crystal & symmetry & system & method & result \\
\hline
tetragonal LaPd$_{2}$Au$_{4}$ & I4/mmm, no. 139 & - & PET-MAD-S 1.6 (machine-learned potential) & frequency of the lowest Γ-point optical mode (negative values denote imaginary frequencies) 47.66 cm-1 \\
cubic MgHfPtZn & F$\bar{4}$3m, no. 216 & under biaxial strain of +0.75% in the (001) plane & DFT (r2SCAN) & frequency of the lowest Γ-point optical mode (negative values denote imaginary frequencies) 93.17 cm-1 \\
Ti3Mg2 & R-3m & -1.6% biaxial strain in the (0001) plane & DFT (r2SCAN) & frequency of the lowest Γ-point optical mode (negative values denote imaginary frequencies) 169.6 cm-1 \\
trigonal Ga$_{6}$P$_{2}$AsSb$_{3}$ & P3m1, no. 156 & - & GAM & frequency of the lowest Γ-point optical mode (negative values denote imaginary frequencies) 32.92 cm-1 \\
hexagonal CuS & P6$_{3}$mc, no. 186 & under biaxial strain of +1.2% in the (0001) plane & DFT (r2SCAN) & frequency of the lowest Γ-point optical mode (negative values denote imaginary frequencies) 23.40 cm-1 \\
trigonal ordered W$_{0.75}$Mo$_{0.25}$S$_{1.25}$Se$_{0.75}$ & P3m1, no. 156 & +1.6% uniaxial deformation along [11$\bar{2}$0] & HSE06+D3(BJ) & frequency of the lowest Γ-point optical mode (negative values denote imaginary frequencies) 22.04 cm-1 \\
orthorhombic ScHf$_{2}$N & Cmmm, no. 65 & - & DFT (PBEsol) & frequency of the lowest Γ-point optical mode (negative values denote imaginary frequencies) 115.5 cm-1; λ$_{e}$-ph 0.374; electron mean free path λ (300 K) 5.355 nm \\
tetragonal La$_{2}$PtAg & P4/mmm, no. 123 & - & PET-OMat-S (machine-learned potential) & frequency of the lowest Γ-point optical mode (negative values denote imaginary frequencies) 43.96 cm-1 \\